a free-standing (111) film of 8 cation layers cut from monoclinic (P21/c) HfO2, bare by one-shot HSE06 on r2SCAN+rVV10 orbitals and geometries (remark: not checked against measurements) => specific surface energy (mean of both faces) 1.35 J/m², ΔE vs. bulk monoclinic (P21/c) 256.0 meV per cation